| crystal | case | functional | remark | harmonic wavenumber [cm-1] |
|---|---|---|---|---|
| Q³ α-cristobalite SiO2(101) surface (4.9 SiOH nm⁻²) | gain peak (mostly the antisymmetric C-H stretch of CH3 bonded to Si) in the infrared difference spectrum (after less before, reacting groups only, field normal to the surface, 20 cm-1 line width) of the step O-H* + SiMe3(OMe) → O-SiMe2(OMe)* + CH4, 1.6 nm² cell | r²SCAN+rVV10 | such values missed their lab check in r2SCAN+rVV10; the product may have lower forms | 3104 |